tetragonal TiTaN2 (I4_1/amd, #141), Sb substitutional on N, alloy with ordered site occupancies by r2SCAN -> Bader charge on Sb -0.96 e, local magnetic moment on Sb 0 Bohr magnetons, relaxation volume 24.2 Å³, d_min(Sb-Ti) 2.43 Å, d_min(Sb-Ta) 2.51 Å, d_min(Sb-N) 2.96 Å
amorphous SiO_x network with stoichiometry x = 1.75 (represented by Si40O70), reaction Si-Si + HCl → Si-Cl + H-Si of one molecule with one Si-Si bond, one 2.35 Å bond screened for low saddle-point energy, nearest neighbours 3 O plus 1 Si for the attacked Si and 3 O plus 1 Si for the leaving Si, whose remaining bonds lie 105°, 112° and 116° from this one by r2SCAN+rVV10 (remark: this method missed its lab check on reaction energies; the glass is a bond-switching model) -> energy of reaction from the separated gas molecule and glass, negative when energetically favored -0.45 eV